Simulation summary

[PBEsol] BaLa2YRu in P4/mmm (remark: without LO-TO splitting): top optical phonon = 154 cm-1
[GW (G₀W₀@HSE06)] In4Ga2P3As3 in P3m1, under an applied pressure of 2 GPa: calculated smallest direct gap = 1.140 eV